Simulation summary

Calculations on a Ga atom (neighbours O at 1.83, 1.85 and 1.92 Å; H at 1.61 Å; nearest metal In at 2.90 Å; 1.61 Å from the defect) at interstitial H (charge -1; as H on metal; nearest metals Ga at 1.6 Å, In at 2.2 Å, Zn at 3.5 Å, Zn at 3.8 Å and In at 4.0 Å) in amorphous InGaZnO4 of low density (4.75 g/cm³) with r2SCAN (remark: not checked against measurements; a learned potential made the glass; usually not the lowest form at this charge; without the cell's charged background, about 0.2 eV higher per unit of positive charge; with the core hole its sign may differ) yield an initial-state Ga 1s binding-energy shift (relative to its element's mean in the defect-free film) of 0.12 eV and an initial-state Ga 1s binding-energy shift (relative to the same atom without the defect) of -0.23 eV.